formula, symmetry, method, α_dir(589 nm) [per μm]
UNa2N3, "C2/m, no. 12", r2SCAN shifted to the HSE06 gap, 19
Cu2Na3KAs2, "Pm, no. 6", r2SCAN shifted to the HSE06 gap, 23
SnSrTeSe, "Pmm2, no. 25", r2SCAN+rVV10 shifted to the HSE06 gap, 40
Sr2AgB2O6, "C2/m, no. 12", r2SCAN shifted to the HSE06 gap, 45
AuI7, "P-1, no. 2", r2SCAN+rVV10 shifted to the HSE06 gap, 17
OsBr6F2, "P21/c, no. 14", r2SCAN+rVV10 shifted to the HSE06 gap, 18
CsKTe5, Cm, r2SCAN+rVV10 shifted to the HSE06 gap, 27
MnCd2KBr8, "P-1, no. 2", r2SCAN+U+rVV10 shifted to the HSE06 gap, 13
Ti2InBr8, "C2/m, no. 12", r2SCAN+U+rVV10 shifted to the HSE06 gap, 3.3
BaMg2Bi2, I4/mmm, r2SCAN+rVV10 shifted to the HSE06 gap, 26
C10H4Cl2N4S4, P21/c, r2SCAN+rVV10 shifted to the HSE06 gap, 3.1
RhNiNa4O6, "C2, no. 5", r2SCAN+U shifted to the HSE06 gap, 44